{"compound": "wurtzite ZnSe", "space_group": "P63mc, no. 186", "method": "r2SCAN", "remark": "doubtful: it includes the strain energy of another functional's geometry", "energy relative to the zinc blende structure [meV/atom]": 4.17}
{"compound": "GaP (gallium phosphide)", "space_group": "R-3m, no. 166", "method": "PBE", "energy relative to the zinc blende structure [meV/atom]": 129.2}
{"compound": "BP", "space_group": "Fmm2, no. 42", "method": "rSCAN", "remark": "doubtful: it includes the strain energy of another functional's geometry", "energy relative to the zinc blende structure [meV/atom]": 392.1}
{"compound": "wurtzite CdS", "space_group": "P63mc", "method": "PET-OMAD-S+D3(BJ) (machine-learned potential)", "energy relative to the zinc blende structure [meV/atom]": -0.49}
{"compound": "AlSb (aluminum antimonide)", "space_group": "Pa-3, no. 205", "method": "PET-MAD-S 1.6 (machine-learned potential)", "energy relative to the zinc blende structure [meV/atom]": 136.9}
{"compound": "2H-GaAs", "method": "PBE+D3(BJ)", "energy relative to the zinc blende structure [meV/atom]": 12.20}
{"compound": "InP (indium phosphide)", "space_group": "P63/mmc, no. 194", "method": "GFN1-xTB (tight binding)", "energy relative to the zinc blende structure [meV/atom]": 109.8}
{"compound": "rocksalt ZnS", "space_group": "Fm-3m, no. 225", "method": "PBE", "energy relative to the zinc blende structure [meV/atom]": 318.1}
{"compound": "AlN", "space_group": "P63/mmc", "system": "started as NiAs type", "method": "PBE", "remark": "doubtful: it includes the strain energy of another functional's geometry", "energy relative to the zinc blende structure [meV/atom]": 307.8}